Simulation summary

Crystal; Space group; Functional; Result; measured
orthorhombic InCl; Pnma; GGA-PBE; formation energy -0.87 eV/atom; InCl (cubic, P213): formation enthalpy = -186.2 kJ/mol (298 K)
orthorhombic HfTiN2Br2; Pmmn; HSE; calculated least direct gap 0.92 eV; -